1. MFM capacitor at V = 0 (film: Pca21 Hf0.5Zr0.5O2 (001), both electrodes: W (110)), 8 cation planes thick, ordered alloy, bcc W strained to fit the film, abrupt single-domain model, polarization counted from cubic fluorite, with 1/2 O added and 1/2 H added for each outermost cation at its top interface, at the top electrode: PBEsol with a finer k-mesh on r2SCAN+rVV10 geometries (remark: the same calculation in r2SCAN+rVV10 missed its lab check; includes any change in the interface's bonding) change in electron Schottky barrier height on polarization reversal (P away from minus toward the electrode) 0.02 eV
2. a shorted capacitor of polar (Pca21) Hf0.5Zr0.5O2 (111) between W-ended WN(0001) electrodes, 6 cation planes thick, ordered alloy, NiAs-type WN strained to fit the film, abrupt single-domain model, polarization counted from cubic fluorite: RPBE on r2SCAN+rVV10 geometries (remark: the same calculation in r2SCAN+rVV10 missed its lab check; includes any change in the interface's bonding) change in electron Schottky barrier height on polarization reversal (P away from minus toward the electrode) -0.58 eV
3. Pt(111)/w-Al0.67Sc0.33N(0001)/Pt(111) capacitor in short circuit, 8 cation planes thick, ordered alloy with zigzag chains of the rarer cation, fcc Pt strained to fit the film, single domain, with 1 N added for each outermost cation at its top interface, at the bottom electrode: r2SCAN+rVV10 (remark: this method missed its lab check; an interface reacted; includes any change in the interface's bonding) change in electron Schottky barrier height on polarization reversal (P away from minus toward the electrode) -0.36 eV, ferroelectric modulation of the electron barrier height after scaling to a thick film (polarisation away from minus towards the electrode) -0.37 eV, effective electrode screening length (λ_eff) -0.015 Å
4. Al(111)/w-Al0.67Sc0.33N(0001)/Al(111) capacitor in short circuit, 8 cation planes thick, ordered alloy with zigzag chains of the rarer cation, fcc Al strained to fit the film, abrupt single-domain model, with 1/3 O added for each outermost cation at its top interface, at the bottom electrode: LDA on r2SCAN+rVV10 geometries (remark: the same calculation in r2SCAN+rVV10 missed its lab check; an electrode reconstructed; includes any change in the interface's bonding) change in electron Schottky barrier height on polarization reversal (P away from minus toward the electrode) -0.05 eV
5. wurtzite-structured AlN(0001) thin film with ruthenium (0001) top and bottom electrodes shorted together, 8 cation planes thick, hcp Ru strained to fit the film, abrupt single-domain model: RPBE on r2SCAN+rVV10 geometries (remark: the same calculation in r2SCAN+rVV10 missed its lab check; sensitive to the k-mesh; includes any change in the interface's bonding) change in electron Schottky barrier height on polarization reversal (P away from minus toward the electrode) -0.18 eV
6. MFM capacitor at V = 0 (film: Pca21 Hf0.5Zr0.5O2 (111), both electrodes: Ru (0001)), 6 cation planes thick, ordered alloy, hcp Ru strained to fit the film, abrupt single-domain model, polarization counted from cubic fluorite, with Al in place of all the outermost cations and 1/2 O removed for each outermost cation at its top interface, at the top electrode: LDA on r2SCAN+rVV10 geometries (remark: the same calculation in r2SCAN+rVV10 missed its lab check; includes any change in the interface's bonding) change in electron Schottky barrier height on polarization reversal (P away from minus toward the electrode) 0.12 eV
7. a shorted capacitor of wurtzite Ga0.67Sc0.33N (0001) between Mo-ended MoN(0001) electrodes, 8 cation planes thick, ordered alloy with zigzag chains of the rarer cation, NiAs-type MoN strained to fit the film, single domain: LDA on r2SCAN+rVV10 geometries (remark: the same calculation in r2SCAN+rVV10 missed its lab check; an interface reacted; includes any change in the interface's bonding) change in electron Schottky barrier height on polarization reversal (P away from minus toward the electrode) 0.01 eV
8. wurtzite-structured Al0.86Sc0.14N(0001) thin film with ruthenium (0001) top and bottom electrodes shorted together, monodomain film with 8 cation planes and abrupt contacts, chemically ordered with the minority cation in zigzag chains, lattice mismatch taken up by straining the hcp Ru: r2SCAN+rVV10 (remark: this method missed its lab check; includes any change in the interface's bonding) change in electron Schottky barrier height on polarization reversal (P away from minus toward the electrode) -0.33 eV, ferroelectric modulation of the electron barrier height after scaling to a thick film (polarisation away from minus towards the electrode) -0.32 eV, effective electrode screening length (λ_eff) -0.012 Å
9. a shorted capacitor of wurtzite Al0.75Sc0.25N (0001) between Cu(111) electrodes, 8 cation planes thick, ordered alloy with zigzag chains of the rarer cation, fcc Cu strained to fit the film, abrupt single-domain model: LDA on r2SCAN+rVV10 geometries (remark: the same calculation in r2SCAN+rVV10 missed its lab check; includes any change in the interface's bonding) change in electron Schottky barrier height on polarization reversal (P away from minus toward the electrode) -0.02 eV
10. a shorted capacitor of polar (Pca21) Hf0.5Zr0.5O2 (001) between Ti-ended TiN(111) electrodes, 8 cation planes thick, ordered alloy, at +2% biaxial strain, rock-salt TiN strained to fit the film, abrupt single-domain model, polarization counted from cubic fluorite: spin-polarized r2SCAN+rVV10 on geometries relaxed without spin (remark: the same calculation in r2SCAN+rVV10 missed its lab check; a band edge is near the Fermi level in r2SCAN+rVV10, so carriers may spill into the film; includes any change in the interface's bonding) change in electron Schottky barrier height on polarization reversal (P away from minus toward the electrode) 0.45 eV
11. W(110)/w-AlN(0001)/W(110) capacitor in short circuit, sharp-interface monodomain model, 8 cation planes, W (bcc, Im-3m) strained to the film's in-plane cell: LDA on r2SCAN+rVV10 geometries (remark: the same calculation in r2SCAN+rVV10 missed its lab check; includes any change in the interface's bonding) change in electron Schottky barrier height on polarization reversal (P away from minus toward the electrode) -0.80 eV
12. slab of Pca2_1 HfO2(001) in contact on both sides with the Si face of short-circuited CoSi2(001) electrodes, film thickness 8 cation planes, fluorite-structured CoSi2 strained in-plane to match the film, atomically sharp interfaces, single-domain state, P measured from cubic fluorite: RPBE on r2SCAN+rVV10 geometries (remark: the same calculation in r2SCAN+rVV10 missed its lab check; the electrode is strained by up to 5.6%; includes any change in the interface's bonding) change in electron Schottky barrier height on polarization reversal (P away from minus toward the electrode) 0.10 eV
13. (0001)-oriented wurtzite GaN between short-circuited (110)-oriented NiAl electrodes, single-domain film of 8 cation layers, abrupt interfaces, CsCl-type NiAl coherently strained to the film: PBEsol on r2SCAN+rVV10 geometries (remark: the same calculation in r2SCAN+rVV10 missed its lab check; a band edge is near the Fermi level in r2SCAN+rVV10, so carriers may spill into the film; includes any change in the interface's bonding) change in electron Schottky barrier height on polarization reversal (P away from minus toward the electrode) -0.76 eV
14. tetragonal-phase (P4mm) PbTiO3(001) with RuO2-terminated SrRuO3(001) top and bottom contacts shorted together, 17 cation planes thick, ending in PbO, cubic perovskite SrRuO3 strained to fit the film, abrupt single-domain model, with Sr in place of all the outermost cations at its top interface, at the top electrode: PBEsol with a finer k-mesh on r2SCAN+rVV10 geometries (remark: the same calculation in r2SCAN+rVV10 missed its lab check; carriers spilled into the film in r2SCAN+rVV10, so barriers and fields reflect a pinned band edge, not the interface; sensitive to spin; a band edge is near the Fermi level in r2SCAN+rVV10, so carriers may spill into the film; includes any change in the interface's bonding) change in electron Schottky barrier height on polarization reversal (P away from minus toward the electrode) 1.52 eV
15. short-circuited TiN(111)/AlN(0001)/TiN(111) capacitor with a wurtzite film and Ti-terminated electrodes, single-domain slab with 8 cation planes, TiN in the NaCl structure strained to fit it, atomically abrupt interfaces: spin-polarized r2SCAN+rVV10 on geometries relaxed without spin (remark: the same calculation in r2SCAN+rVV10 missed its lab check; sensitive to spin; includes any change in the interface's bonding) change in electron Schottky barrier height on polarization reversal (P away from minus toward the electrode) -0.21 eV
16. MFM capacitor at V = 0 (film: Pca21 Hf0.5Zr0.5O2 (001), both electrodes: Mo (110)), 8 cation layers thick, ordered alloy under +2% biaxial strain, bcc Mo strained to match the film, abrupt interfaces, single domain, polarization relative to cubic fluorite: r2SCAN+rVV10 (remark: this method missed its lab check; includes any change in the interface's bonding) change in electron Schottky barrier height on polarization reversal (P away from minus toward the electrode) 0.11 eV, ferroelectric modulation of the electron barrier height after scaling to a thick film (polarisation away from minus towards the electrode) 0.11 eV, effective electrode screening length (λ_eff) 0.010 Å
17. tetragonal (P4mm) PbTiO3(001) sandwiched between short-circuited Pt(001) electrodes, 13 cation planes thick, ending in TiO2, fcc Pt strained to fit the film, abrupt single-domain model: LDA on r2SCAN+rVV10 geometries (remark: the same calculation in r2SCAN+rVV10 missed its lab check; a band edge is near the Fermi level in r2SCAN+rVV10, so carriers may spill into the film; includes any change in the interface's bonding) change in electron Schottky barrier height on polarization reversal (P away from minus toward the electrode) 0.52 eV
18. RuAl(001)/KNbO3(001)/RuAl(001) capacitor (P4mm film, Ru-terminated electrodes) under short-circuit boundary conditions, 17 cation layers, KO-terminated, CsCl-type RuAl strained to match the film, abrupt interfaces, single domain: PBEsol with a finer k-mesh on r2SCAN+rVV10 geometries (remark: the same calculation in r2SCAN+rVV10 missed its lab check; the electrode is strained by up to 5.8%; sensitive to the k-mesh; carriers spilled into the film in r2SCAN+rVV10, so barriers and fields reflect a pinned band edge, not the interface; includes any change in the interface's bonding) change in electron Schottky barrier height on polarization reversal (P away from minus toward the electrode) 0.26 eV
19. a shorted capacitor of wurtzite Al0.67Sc0.33N (0001) between B-ended ZrB2(0001) electrodes, 8 cation planes thick, ordered alloy with zigzag chains of the rarer cation, AlB2-type ZrB2 strained to fit the film, abrupt single-domain model: PBEsol on r2SCAN+rVV10 geometries (remark: the same calculation in r2SCAN+rVV10 missed its lab check; includes any change in the interface's bonding) change in electron Schottky barrier height on polarization reversal (P away from minus toward the electrode) -1.03 eV
20. slab of Pca2_1 Hf0.5Zr0.5O2(111) in contact on both sides with the Si face of short-circuited CoSi2(111) electrodes, 6 cation layers thick, ordered alloy, fluorite-type CoSi2 strained to match the film, abrupt interfaces, single domain, polarization referenced to cubic fluorite: PBEsol with a finer k-mesh on r2SCAN+rVV10 geometries (remark: the same calculation in r2SCAN+rVV10 missed its lab check; includes any change in the interface's bonding) change in electron Schottky barrier height on polarization reversal (P away from minus toward the electrode) -0.06 eV
21. a shorted capacitor of polar (Pca21) HfO2 (001) between N-ended TaN(111) electrodes, 8 cation planes thick, rock-salt TaN strained to fit the film, abrupt single-domain model, polarization counted from cubic fluorite: PBEsol with a finer k-mesh on r2SCAN+rVV10 geometries (remark: the same calculation in r2SCAN+rVV10 missed its lab check; an electrode reconstructed; includes any change in the interface's bonding) change in electron Schottky barrier height on polarization reversal (P away from minus toward the electrode) -1.41 eV
22. a shorted capacitor of tetragonal (P4mm) BaTiO3 (001) between Pt(001) electrodes, 17 cation planes thick, ending in BaO, at -3% biaxial strain, fcc Pt strained to fit the film, single domain: RPBE on r2SCAN+rVV10 geometries (remark: the same calculation in r2SCAN+rVV10 missed its lab check; an interface reacted; includes any change in the interface's bonding) change in electron Schottky barrier height on polarization reversal (P away from minus toward the electrode) -0.26 eV
23. a shorted capacitor of wurtzite Al0.67Sc0.33N (0001) on Pt(111) and under Ti-ended TiN(111), 8 cation planes thick, ordered alloy with zigzag chains of the rarer cation, fcc Pt and rock-salt TiN strained to fit the film, abrupt single-domain model, at the top electrode: spin-polarized r2SCAN+rVV10 on geometries relaxed without spin (remark: the same calculation in r2SCAN+rVV10 missed its lab check; the top electrode is strained by up to 5.6%; includes any change in the interface's bonding) change in electron Schottky barrier height on polarization reversal (P away from minus toward the electrode) -1.04 eV
24. IrAl(001)/BaTiO3(001)/IrAl(001) capacitor (P4mm film, Ir-terminated electrodes) under short-circuit boundary conditions, 17 cation layers, BaO-terminated, CsCl-type IrAl strained to match the film, abrupt interfaces, single domain: TASK on r2SCAN+rVV10 geometries (remark: the same calculation in r2SCAN+rVV10 missed its lab check; the electrode is strained by up to 6.2%; carriers spilled into the film in r2SCAN+rVV10, so barriers and fields reflect a pinned band edge, not the interface; includes any change in the interface's bonding) change in electron Schottky barrier height on polarization reversal (P away from minus toward the electrode) -1.07 eV
25. a shorted capacitor of polar (Pca21) HfO2 (001) between Ag(111) electrodes, 8 cation planes thick, fcc Ag strained to fit the film, abrupt single-domain model, polarization counted from cubic fluorite: RPBE on r2SCAN+rVV10 geometries (remark: the same calculation in r2SCAN+rVV10 missed its lab check; includes any change in the interface's bonding) change in electron Schottky barrier height on polarization reversal (P away from minus toward the electrode) 0.36 eV
26. MFM capacitor at V = 0 (film: Pca21 HfO2 (001), both electrodes: WN (0001) with N termination), tFE = 8 cation layers, WN (NiAs type) strained to the FE, abrupt interfaces, single domain, P referenced to Fm-3m fluorite: LDA on r2SCAN+rVV10 geometries (remark: the same calculation in r2SCAN+rVV10 missed its lab check; the electrode is strained by up to 6.7%; an electrode reconstructed; includes any change in the interface's bonding) change in electron Schottky barrier height on polarization reversal (P away from minus toward the electrode) -2.32 eV
27. MFM capacitor at V = 0 (film: Pca21 Hf0.5Zr0.5O2 (001), both electrodes: TiC (111) with C termination), 8 cation planes thick, ordered alloy, rock-salt TiC strained to fit the film, single domain, polarization counted from cubic fluorite: r2SCAN+rVV10 (remark: this method missed its lab check; an electrode reconstructed; an interface reacted; includes any change in the interface's bonding) change in electron Schottky barrier height on polarization reversal (P away from minus toward the electrode) -0.21 eV, ferroelectric modulation of the electron barrier height after scaling to a thick film (polarisation away from minus towards the electrode) -0.20 eV, effective electrode screening length (λ_eff) -0.016 Å
28. wurtzite-structured Al0.75Sc0.25N(0001) thin film with hafnium (0001) top and bottom electrodes shorted together, single-domain film of 8 cation layers, zigzag-chain ordering of the minority cation, hcp Hf coherently strained to the film: PBEsol with a finer k-mesh on r2SCAN+rVV10 geometries (remark: the same calculation in r2SCAN+rVV10 missed its lab check; an interface reacted; includes any change in the interface's bonding) change in electron Schottky barrier height on polarization reversal (P away from minus toward the electrode) -0.72 eV
29. tetragonal (P4mm) BaTiO3(001) sandwiched between short-circuited Al(001) electrodes, 17 cation planes thick, ending in BaO, fcc Al strained to fit the film, abrupt single-domain model: PBEsol on r2SCAN+rVV10 geometries (remark: the same calculation in r2SCAN+rVV10 missed its lab check; an electrode reconstructed; sensitive to spin; carriers spilled into the film in r2SCAN+rVV10, so barriers and fields reflect a pinned band edge, not the interface; rough, as the potential in the film isn't linear; includes any change in the interface's bonding) change in electron Schottky barrier height on polarization reversal (P away from minus toward the electrode) 0.02 eV
30. a shorted capacitor of wurtzite Al0.67Sc0.33N (0001) between Al-ended IrAl(001) electrodes, 8 cation planes thick, ordered alloy with zigzag chains of the rarer cation, CsCl-type IrAl strained to fit the film, abrupt single-domain model: PBEsol with a finer k-mesh on r2SCAN+rVV10 geometries (remark: the same calculation in r2SCAN+rVV10 missed its lab check; the electrode is strained by up to 5.7%; a band edge may be pinned at the Fermi level; includes any change in the interface's bonding) change in electron Schottky barrier height on polarization reversal (P away from minus toward the electrode) -1.10 eV
31. TiC(001)/P4mm-BaTiO3(001)/TiC(001) capacitor under short-circuit boundary conditions, 17 cation planes thick, ending in BaO, rock-salt TiC strained to fit the film, abrupt single-domain model: LDA on r2SCAN+rVV10 geometries (remark: the same calculation in r2SCAN+rVV10 missed its lab check; the electrode is strained by up to 8.2%; carriers spilled into the film in r2SCAN+rVV10, so barriers and fields reflect a pinned band edge, not the interface; includes any change in the interface's bonding) change in electron Schottky barrier height on polarization reversal (P away from minus toward the electrode) -0.20 eV
32. a shorted capacitor of tetragonal (P4mm) PbZr0.5Ti0.5O3 (001) between Pt(001) electrodes, 17 cation planes thick, ending in (Zr,Ti)O2, ordered alloy, fcc Pt strained to fit the film, abrupt single-domain model: RPBE on r2SCAN+rVV10 geometries (remark: the same calculation in r2SCAN+rVV10 missed its lab check; includes any change in the interface's bonding) change in electron Schottky barrier height on polarization reversal (P away from minus toward the electrode) 0.41 eV